1. NixCu1−xWO4 (x = 0.375) (P2/c), disordered solid solution: r2SCAN+U mean Ni–O NN distance 2.08 Å, mean Cu–O NN distance 2.09 Å
2. Co0.75Zn0.25Pt (P4/mmm), random alloy: r2SCAN ⟨dNN(Co–Co)⟩ 2.69 Å, mean Co–Zn NN distance 2.81 Å, mean Co–Pt NN distance 2.66 Å, ⟨dNN(Zn–Zn)⟩ 2.78 Å, mean Zn–Pt NN distance 2.66 Å
3. Pd0.254Cu0.746 (Fm-3m), random alloy: r2SCAN ⟨dNN(Pd–Pd)⟩ 2.68 Å, mean Pd–Cu NN distance 2.61 Å, ⟨dNN(Cu–Cu)⟩ 2.58 Å
4. CuxAg1−xGaTe2 (x = 0.35) (I-42d), disordered solid solution: r2SCAN+rVV10 mean Cu–Te NN distance 2.58 Å, mean Ag–Te NN distance 2.75 Å